LaYSc2O6(110) surface (space group Pmn21), 9.3 Å thick film
functional: DFT-PBEsol
surface energy per unit area: 1.79 J m⁻²

SrPd4Si4, (100)-oriented slab, film thickness ~8 Å, plane indexed on the ordered lattice, Cu replacing the outermost Pd atoms
functional: DFT-PBEsol
average DOS within approximately ±0.2 eV of the Fermi level: 0.324 states/eV per atom

Pd2BiTe3 (space group P-3m1)
functional: r2SCAN+rVV10
average DOS within approximately ±0.4 eV of the Fermi level: 0.461 states/eV per atom

PdCo7Si2Ge2 (space group Pm), neutral cobalt vacancy (VCo) (site 7 of 7), 24-atom cell, μi = μi(pure element)
functional: DFT-PBEsol
ΔEf: 1.53 eV

MgCoNi2N (space group P2/m), carbon at the nitrogen position (CN), 1 in every 6 substituted
functional: hybrid DFT (HSE06)
remark: doubtful: it includes the strain energy of another functional's geometry
substitution energy E_sub: 0.85 eV

MgMnZn6(010) surface (space group Amm2), 4.1 Å thick film
functional: DFT-PBEsol
mean nearest-neighbor separation: 2.481 angstrom
separation of the film's two opposite outermost atomic planes: 3.442 angstrom
smallest interatomic separation: 2.360 angstrom

ordered NbMo0.5W0.5O5 (space group P-4m2)
functional: DFT-PBEsol
average DOS within approximately ±0.4 eV of the Fermi level: 0.291 states/eV per atom
enthalpy of mixing ΔH_mix from the P4/nmm end members NbMoO5 and NbWO5: -1.550 meV atom⁻¹

HfNb2VN4 (space group P3m1), neutral nitrogen vacancy (Vac_N) (next to 3 Hf and 3 Nb), supercell of 32 atoms
functional: DFT (r2SCAN)
avg. 1NN radial relaxation around the defect (+ outward, − inward): 0.002 angstrom
displacement d_max of the most displaced host atom: 0.029 angstrom